According to PBEsol on HSE06 geometries, Bi on Si's site next to Te on Si's site in diamond cubic Si (Fd-3m) (charge 0, spin 1/2, about C3v symmetry) (remark: probably depends on the cell's size) has a net spin on all the Bi atoms of 0.01 electrons, a net spin on all the Si atoms of 0.96 electrons and a net spin on all the Te atoms of 0.03 electrons.

At the HSE level, a Bi dopant on a Si site in sinoite (disilicon dinitride oxide) (0 charge state, S = 1/2, symmetry close to C1) shows a net spin on all the Bi atoms of 0.22 electrons, a net spin on all the N atoms of 0.45 electrons, a net spin on all the O atoms of 0.31 electrons and a net spin on all the Si atoms of 0.02 electrons.